First-principles data

With r2SCAN+rVV10, we obtain for trigonal CsNaSnBr₆ (P312) a distance to the next valence band of 0.00 eV.

With r²SCAN, we obtain for YP3O9 (Cc) a distance to the next valence band of 0.00 eV.

With r²SCAN, we obtain for orthorhombic Ca₂BeP₂ (Cmc2₁) a distance to the next valence band of 0.64 eV.

Calculations on KMgGaF6 (Imma) with r²SCAN yield a distance to the next valence band of 0.00 eV.

With r2SCAN+rVV10, we obtain for triclinic C₂₈H₁₈N₄O₄S₄ (P1̄) a distance to the next valence band of 1.00 eV.

With r²SCAN, we obtain for trigonal MgZn₂P₂ (P3̄m1) a distance to the next valence band of 0.00 eV.

Calculations on Sc2Se3 (R-3) with r²SCAN yield a distance to the next valence band of 0.00 eV.

Calculations on cubic Rb₃TeF (Pm3̄m) with r2SCAN+rVV10 yield a distance to the next valence band of 0.00 eV.

Calculations on orthorhombic NdCoO₃ (Pnma) with r2SCAN+U yield a distance to the next valence band of 0.00 eV.

Calculations on LaInGeSe4 (P21) with r2SCAN+rVV10 yield a distance to the next valence band of 0.08 eV.

Calculations on AgV3O8 (C2/m) with r²SCAN yield a distance to the next valence band of 0.65 eV.

With r2SCAN+rVV10, we obtain for tetragonal SrSe₃ (P4̄2₁m) a distance to the next valence band of 0.00 eV.

With r²SCAN, we obtain for Ca4AsPO (I4mm) a distance to the next valence band of 0.00 eV.

With r2SCAN+rVV10, we obtain for Cs2MgCl4 (Pnma) a distance to the next valence band of 0.00 eV.

Calculations on trigonal Na₃AlV₂O₈ (P3̄m1) with r²SCAN yield a distance to the next valence band of 0.07 eV.

Calculations on CuVS3 (Pnma) with r²SCAN yield a distance to the next valence band of 0.00 eV.

With r2SCAN+rVV10, we obtain for rhombohedral ordered BaSe₀.₅S₀.₅ (R3m) a distance to the next valence band of 0.11 eV.

Calculations on Ga2GeO5 (Pnnm) with r²SCAN yield a distance to the next valence band of 0.00 eV.

Calculations on monoclinic Rb₂Ge₂Se₅ (C2/c) with r2SCAN+rVV10 yield a distance to the next valence band of 0.00 eV.

Calculations on hexagonal Sr₃ReH₇ (P6₃/mmc) with r²SCAN yield a distance to the next valence band of 0.00 eV.

Calculations on triclinic Ag₂Mo₂O₇ (P1̄) with r²SCAN yield a distance to the next valence band of 0.06 eV.

With r2SCAN+rVV10, we obtain for tetragonal Cs₂CdSnSe₄ (I4̄2m) a distance to the next valence band of 0.00 eV.

With r²SCAN, we obtain for orthorhombic K₂MgSiO₄ (Pca2₁) a distance to the next valence band of 0.00 eV.

Calculations on triclinic C₈H₁₄F₂O₅ (P1̄) with r2SCAN+rVV10 yield a distance to the next valence band of 0.00 eV.